Simulation summary

DFT-HSE06 run on V_O + NH complex near the a-HfO₂/a-In₂O₃ interface, at a depth of 2.4 Å in amorphous In₂O₃ from interface 1 (remark: one site in one model; a lower structure may be missing; the passivant doesn't stay bonded at the defect; includes a wider rearrangement of the stack; not checked against measurements) finished: passivation reaction energy (negative if exothermic) exchanging atoms with N2 molecules and H2 molecules (Fermi level at mid-gap of amorphous In2O3) = 0.88 eV, passivation reaction energy (negative if exothermic) from NH3, releasing H2 (Fermi level at mid-gap of amorphous In2O3) = 1.99 eV
HISS run on V_O + NH complex near the a-Al₂O₃/a-InGa₃Zn₂O₈ interface, at a depth of 0.7 Å in amorphous Al₂O₃ from interface 1 (remark: one site in one model; a lower structure may be missing; includes a wider rearrangement of the stack; not checked against measurements) finished: passivation reaction energy (negative if exothermic) exchanging atoms with N2 molecules and H2 molecules (Fermi level at mid-gap of amorphous InGa3Zn2O8) = 1.41 eV, passivation reaction energy (negative if exothermic) from NH3, releasing H2 (Fermi level at mid-gap of amorphous InGa3Zn2O8) = 2.64 eV
DFT-HSE06 run on vacant O site with NH introduced, located close to where amorphous SiO₂ meets amorphous InGaZnO₄ in model 2, at a depth of 3.2 Å in amorphous InGaZnO₄ from interface 1 (remark: one site in one model; a nearby site is lower; a lower state of another sort isn't counted; a lower structure may be missing; the passivant doesn't stay bonded at the defect; not checked against measurements) finished: passivation reaction energy (negative if exothermic) exchanging atoms with N2 molecules and H2 molecules (Fermi level at mid-gap of amorphous InGaZnO4) = 0.09 eV, passivation reaction energy (negative if exothermic) from NH3, releasing H2 (Fermi level at mid-gap of amorphous InGaZnO4) = 1.21 eV
HISS run on V_O + NH complex near the a-HfO₂/a-InGaZn₄O₇ interface, at a depth of 0.2 Å in amorphous HfO₂ from interface 1 (remark: one site in one model; the defect moves or rebonds away from this site; a lower structure may be missing; the passivant doesn't stay bonded at the defect; includes a wider rearrangement of the stack; not checked against measurements) finished: passivation reaction energy (negative if exothermic) exchanging atoms with N2 molecules and H2 molecules (Fermi level at mid-gap of amorphous InGaZn4O7) = 1.40 eV, passivation reaction energy (negative if exothermic) from NH3, releasing H2 (Fermi level at mid-gap of amorphous InGaZn4O7) = 2.63 eV